According to r2SCAN meta-GGA, the B2 IrAl (110) surface has a work function φ of 5.10 eV.
According to r2SCAN meta-GGA, the (041) surface of ScHf2Sn in Cmcm has a work function φ of 3.95 eV.
According to r2SCAN meta-GGA, the tetragonal diiron boride (103) surface in I4/mcm has a work function φ of 4.41 eV. As measured, Fe2B (I4/mcm) has a work function of 3.3 eV.
At the r2SCAN meta-GGA level, the (332) surface of Hf4AlP in P4/mcc shows a work function φ of 4.07 eV.